compound, case, theory, length of the newly formed Si-C bond in the product [angstrom], length of the newly formed H-C bond in the product [angstrom]
otherwise H-covered 4H-SiC(0001) with bilayer steps, "reaction SiHCl3(g) → SiCl3* + H* (dissociative adsorption) at two neighbouring atoms of a step's edge (bare C and bare C), 2.62 nm² cell", r2SCAN+rVV10, 1.91, 1.10